Compound & Symmetry & Functional & Result \\
\hline
triclinic C$_{14}$H$_{8}$Mn$_{2}$N$_{12}$W & #2 & r²SCAN+rVV10 & m$_{e}$* at 2° from a 1.5 m_0; electron effective mass at 10° from the normal to the ac plane 4.3 m_0 \\
tetragonal Ba$_{5}$BiSbO$_{2}$ & #123 & r²SCAN+rVV10 & electron effective mass in the ab plane 0.49 m_0; m$_{e}$*[001] 0.14 m_0 \\
wesselsite (SrCuSi$_{4}$O$_{10}$) & - & r²SCAN & electron effective mass in the ab plane 33 m_0 \\
rhombohedral CaCeAs$_{2}$ & #166 & r²SCAN+rVV10 & electron effective mass in the ab plane 33 m_0; m$_{e}$*[001] 28 m_0 \\
trigonal Cs$_{3}$MgZn$_{2}$F$_{9}$ & #164 & r²SCAN & electron effective mass in the ab plane 0.49 m_0; m$_{e}$*[001] 0.54 m_0 \\
triclinic FeTi(PO$_{4}$)$_{2}$ & #1 & r²SCAN+U & m$_{e}$* at 5° from [111] 28 m_0 \\
Tl2CdSnS4 & I-42m & r²SCAN+rVV10 & electron effective mass in the ab plane 0.60 m_0; m$_{e}$*[001] 0.33 m_0 \\
Ca2InRuO6 & P21/c & r²SCAN & electron mass 14° off the ab-plane normal 1.6 m_0; m$_{e}$* at 14° from a 2.0 m_0; electron effective mass along the b axis 2.1 m_0 \\
triclinic C$_{21}$H$_{14}$N$_{2}$O$_{2}$ & #2 & r²SCAN+rVV10 & m$_{e}$* at 20° from [101] 2.7 m_0; m$_{e}$* at 11° from [10$\bar{1}$] 6.4 m_0; electron effective mass at 11° from the normal to the ac plane 31 m_0 \\
triclinic TlAuH$_{2}$Cl$_{8}$ & #2 & r²SCAN+rVV10 & m$_{e}$* (4° from [001]) 0.81 m_0; m$_{e}$* at 22° from [1$\bar{1}$0] 9.8 m_0 \\
RaTa6O16 & Amm2 & r²SCAN & effective electron mass in the a direction 0.35 m_0; electron effective mass along the b axis 0.77 m_0; m$_{e}$*[001] 6.6 m_0 \\
monoclinic Fe(OH)Br & #12 & r²SCAN+U+rVV10 & electron effective mass along the b axis 4.9 m_0; m$_{e}$* (7° from [001]) 6.6 m_0; m$_{e}$* (7° from a*) 32 m_0 \\